Simulation summary

Crystal & Space group & System & Functional & Remark & Result \\
\hline
Ta-Co-Ni-Al compound TaCoNiAl & F-43m, cubic & - & SevenNet-l3i5 (machine-learned potential) & - & E$_{f}$ -0.48 eV per atom \\
BaCaN4 & C2 & O substituting for N (site 2 of 2), 1 in 16 & r²SCAN & - & N(E) within ~0.4 eV of E$_{F}$ 0.478 states/eV per atom \\
magnesium lanthanum aluminum sulfide (MgLa$_{3}$AlS$_{7}$) & P6$_{3}$, hexagonal & S-site P (site 3 of 3), 1 in 14 & GAM & - & total spin magnetic moment of the cell 1 μB; maximum atom-resolved spin moment 0.328 μB \\
ScNaNbVO7 & P1 & - & LDA+U & doubtful: it includes the strain energy of another functional's geometry & ScNaV$_{2}$O$_{7}$–ScNaNb$_{2}$O$_{7}$ mixing energy (C2 endmembers as reference) 3.411 meV atom⁻¹ \\
Y5SnSe4 & I4/m & Te substituting for Se, 1 in 12 & MACE-MPA-0 (machine-learned potential) & - & energy of substitution 0.91 eV \\
Y-Sc-Au-Ag compound YScAuAg & F-43m, cubic & - & GGA-PBEsol & - & bulk elastic modulus 94 GPa \\
Pb$_{3}$S$_{2}$Te & P-1, triclinic & Te-site Sb, 1 in 4 & r²SCAN & - & lattice parameter a 4.339 angstrom; b-axis lattice constant 7.474 angstrom; unit-cell parameter c 11.53 angstrom; average nearest-neighbor distance at the 6-coordinate dopant site 3.116 angstrom; relative change in mean atomic volume -0.819 % \\
LaYGa2Al2 & P-3m1 & neutral La interstitial, 24-atom cell & r²SCAN & - & N(E) within ~0.4 eV of E$_{F}$ 0.385 states/eV per atom \\